Computed values

Formula, Symmetry, Theory, D(E) averaged from about 0.2 eV below to about 0.2 eV above E_F [states/eV per atom], Fermi velocity averaged over the Fermi surface [10⁵ m/s]
rhombohedral Zr₂CN, #166, DFT (LDA), 0.257, 8.099